Compound & Symmetry & System & Theory & Remark & Result \\
\hline
Ca2IrB & R3m & - & SevenNet-l3i5 (machine-learned potential) & - & E$_{f}$ -0.4 eV atom⁻¹ \\
GeLiP & R3m, #160 & - & r2SCAN+D3(BJ) & - & E$_{f}$ -0.4 eV atom⁻¹ \\
Au$_{6}$GaHf$_{3}$Zn$_{2}$ & Immm, #71 & - & LDA & doubtful: it includes the strain energy of another functional's geometry & E$_{f}$ -0.5 eV atom⁻¹ \\
AlO$_{8}$V$_{2}$Y & I$\bar{4}$, #82 & - & r2SCAN & - & mass density 4.538 g/cm^3; mean nearest-neighbor separation 1.794 Å; lattice parameter a 4.779 Å; c lattice constant 11.08 Å; mean Al-site bond distance (CN = 8) 2.157 Å \\
ordered Si$_{0.25}$Ge$_{0.75}$ & I$\bar{4}$2d, #122 & - & r2SCAN & - & volume 22 Å³ per atom \\
HgMoO4 & C2/c & -2.4% biaxial strain in the (100) plane & HSE06+BSE & - & lowest direct exciton binding energy 0.498 eV; refractive index n at 589 nm with electron-hole interaction 2.416 \\
Al$_{2}$BiO$_{8}$Sb & Cmmm, #65 & - & PBEsol & - & volume 11 Å³ per atom \\
GeSi$_{2}$ & I$\bar{4}$m2, #119 & - & r2SCAN & - & lattice parameter a 3.896 Å; c lattice constant 16.51 Å; mass density 3.414 g/cm^3; mean nearest-neighbor separation 2.379 Å; shortest Ge–neighbor distance in the first coordination shell 2.393 Å; longest Ge bond length in the first coordination shell 2.397 Å \\
VW$_{3}$ & P4/mmm, #123 & - & PET-OMAD-S (machine-learned potential) & - & bulk modulus B$_{0}$ 267 GPa \\
ordered Ba$_{0.25}$Ca$_{0.75}$O & P4/mmm, #123 & - & r2SCAN & - & direction-averaged hole mass m$_{h}$ (harmonic mean) 0.759 m_0 \\
AsCTi$_{2}$ & R3m, #160 & - & SevenNet-0 (machine-learned potential) & - & volume 14 Å³ per atom \\
HfO$_{6}$Zr$_{2}$ & P$\bar{3}$1m, #162 & - & MACE-MPA-0+D3(BJ) (machine-learned potential) & - & bulk modulus B$_{0}$ 201 GPa \\